DFT results

bare Ir(111) surface, surface Ir atom (bonded to 9 Ir, and to B of the adsorbate; 0.1 Å above the adsorbate-free surface's top heavy atom) beside reacted BH3 (split into BH (on Ir) and 2 × H (on Ir)), coverage 0.98 per nm² by PBEsol ΔSCF on r2SCAN+rVV10 geometries (remark: its lab check passed, but had no case like this; other products may be lower) -> Ir 4f7/2 core-electron binding energy (CEBE) from EF on a scale anchored to one measured line 60.40 eV, Ir 4f7/2 relative binding energy (substrate line set to zero) -0.41 eV